Calculated properties

Formula	Symmetry	System	Theory	Result	experiment
wurtzite MgO	P63mc	(10-10) surface, 14.3 Å film	PW91	ionization potential 5.47 eV	MgO (Fm-3m): ionisation energy 6.7 eV (MIES)
beta-PtI2	P21/c	-	HSE06@PBE	calculated smallest direct gap 1.828 eV	-